Computed values

formula, case, functional, remark, energy change on dissociation at 0 K [eV]
gas-phase dissociation ZrCpBr2⁺ → ZrBr2 + Cp⁺, -, ωB97M-V//ωB97X-D3(BJ), not checked against measurements, 6.24
the gas-phase dissociation SiHFBr⁻ → SiFBr + H⁻, -, ωB97M-V//ωB97X-D3(BJ), not checked against measurements, 3.27
gas-phase dissociation NiMe2⁺ → NiMe + CH3⁺, -, ωB97M-V//ωB97X-D3(BJ), not checked against measurements, 3.85
P(NH2)2⁺ → P(NH2)⁺ + NH2 (gas phase), -, ωB97M-V//ωB97X-D3(BJ), not checked against measurements, 4.83
the gas-phase dissociation BMe2⁺ → BMe + CH3⁺, -, ωB97M-V//ωB97X-D3(BJ), not checked against measurements, 6.99
reaction ZrOCl⁺(g) → ZrO(g) + Cl⁺(g), -, ωB97M-V//ωB97X-D3(BJ), not checked against measurements; a ground state's spin is unsure; spin-contaminated, 10.67
Pt(OH)⁻(g) → Pt⁻(g) + OH(g), -, ωB97M-V//ωB97X-D3(BJ), not checked against measurements, 2.89
gas-phase dissociation Ir(hfac)(C2H4)2⁺ → Ir(hfac)(C2H4) + C2H4⁺, hfac: hexafluoroacetylacetonato, ωB97M-V//ωB97X-D3(BJ), not checked against measurements, 4.90
the gas-phase dissociation MgCp(SH)⁺ → MgCp + SH⁺, -, ωB97M-V//ωB97X-D3(BJ), not checked against measurements, 5.48
gas-phase dissociation GeHMeCl⁻ → GeHCl⁻ + CH3, -, ωB97M-V//ωB97X-D3(BJ), not checked against measurements, 2.62
TiO⁺ + F dissociation pathway of isolated TiOF⁺, -, ωB97M-V//ωB97X-D3(BJ), not checked against measurements, 4.75
the gas-phase dissociation RuF(OH)⁻ → Ru(OH) + F⁻, -, ωB97M-V//ωB97X-D3(BJ), not checked against measurements, 3.48
gas-phase dissociation NbO(OMe)3⁻ → NbO(OMe)2 + OCH3⁻, -, ωB97M-V//ωB97X-D3(BJ), not checked against measurements, 3.14
gas-phase dissociation MoCpMe(CO)3⁻ (rearranged) → MoMe(CO)3⁻ + Cp, -, ωB97M-V//ωB97X-D3(BJ), not checked against measurements, 2.33
the gas-phase dissociation SeH(OiPr)⁻ → SeH + OiPr⁻, -, ωB97M-V//ωB97X-D3(BJ), not checked against measurements, 1.03
reaction AlHI⁺(g) → AlH(g) + I⁺(g), -, ωB97M-V//ωB97X-D3(BJ), not checked against measurements, 5.27
Re(OH) + OH⁺ product channel in the gas-phase dissociation of Re(OH)2⁺, -, ωB97M-V//ωB97X-D3(BJ), not checked against measurements; a ground state's spin is unsure, 9.90
the gas-phase dissociation tmeda⁺ → CH2NMe2⁺ + CH2NMe2, parent molecule: tetramethylethylenediamine, ωB97M-V//ωB97X-D3(BJ), not checked against measurements, 1.29
gas-phase dissociation toluene⁺ → Ph⁺ + CH3, -, ωB97M-V//ωB97X-D3(BJ), not checked against measurements, 3.87
gas-phase dissociation SiH2(NsBu2)⁻ → SiH(NsBu2)⁻ + H, -, ωB97M-V//ωB97X-D3(BJ), not checked against measurements, 3.23
gas-phase dissociation P(OMe)⁺ → P⁺ + OCH3, -, ωB97M-V//ωB97X-D3(BJ), not checked against measurements, 5.77
gas-phase elimination of an atomic fluorine anion from CF3CHF⁻ to leave C2HF3, "parent molecule: 1,2,2,2-tetrafluoroethyl radical", ωB97M-V//ωB97X-D3(BJ), not checked against measurements, 1.07
gas-phase dissociation MoO2(NEtMe)⁺ → MoO2⁺ + NEtMe, -, ωB97M-V//ωB97X-D3(BJ), not checked against measurements, 4.42
Zr(SH)3 + SH⁺ product channel in the gas-phase dissociation of Zr(SH)4⁺, -, ωB97M-V//ωB97X-D3(BJ), not checked against measurements, 5.04